DFT results

We ran r2SCAN on PtPdV₆Si₄ (Pm) and found that its distance from palladium to the closest atom in its first coordination shell is 2.486 angstrom and its first-shell Pd bond distance (max.) is 2.956 angstrom. When Mn₃FePd₄ (P2/m) is calculated with PBEsol, the distance from palladium to the closest atom in its first coordination shell is 2.640 angstrom and the first-shell Pd bond distance (max.) is 2.918 angstrom. When CrPd₂ (P2₁/m) is calculated with PBEsol, the distance from palladium to the closest atom in its first coordination shell is 2.639 angstrom and the first-shell Pd bond distance (max.) is 2.769 angstrom. We ran r2SCAN on HfTi₂PdNi₃P₄ (Pm) and found that its distance from palladium to the closest atom in its first coordination shell is 2.365 angstrom and its first-shell Pd bond distance (max.) is 3.028 angstrom. We ran r2SCAN on Pt₂AuCu₂Pd₃ (C2/m) and found that its distance from palladium to the closest atom in its first coordination shell is 2.721 angstrom and its first-shell Pd bond distance (max.) is 2.760 angstrom.